When In substituting for Mg (10-fold site) in Mg4PtSn in R-3m (6.25% In) is calculated with mBEEF (remark: doubtful: the k-mesh, or the interpolation on it, may be too coarse), the electronic density of states near the Fermi level (within about 0.4 eV) is 0.353 states/eV per atom.
We ran LDA on nickel trialuminide (NiAl3) in Pnma, No. 62 and found that its electronic density of states near the Fermi level (within about 0.4 eV) is 0.287 states/eV per atom.
When Sn2Ca4N in I41/amd, No. 141 is calculated with r²SCAN+SOC, the electronic density of states near the Fermi level (within about 0.4 eV) is 0.450 states/eV per atom.
When the neutral V_{Pd} defect (4-fold site) in ZnPd3La2Ge4 in P-4m2, No. 115 (periodic cell with 30 atoms) is calculated with HSE06, the electronic density of states near the Fermi level (within about 0.4 eV) is 0.334 states/eV per atom.